{"compound": "Pd8AuGe2", "space_group": "C2/m", "method": "DFT (r2SCAN)", "twice the first moment of the Eliashberg function α²F(ω) in r2SCAN [meV²]": 40, "Allen-Dynes logarithmic average frequency ω_ln calculated with the r2SCAN functional [meV]": 10.7}
{"compound": "Ti4SiC3", "space_group": "R-3m", "method": "DFT (r2SCAN)", "twice the first moment of the Eliashberg function α²F(ω) in r2SCAN [meV²]": 425, "logarithmic average phonon frequency ω_log [meV]": 30.1}
{"compound": "HoB12", "space_group": "Fm-3m", "method": "DFT (r2SCAN)", "twice the first moment of the Eliashberg function α²F(ω) in r2SCAN [meV²]": 1091, "Allen-Dynes logarithmic average frequency ω_ln calculated with the r2SCAN functional [meV]": 40.0}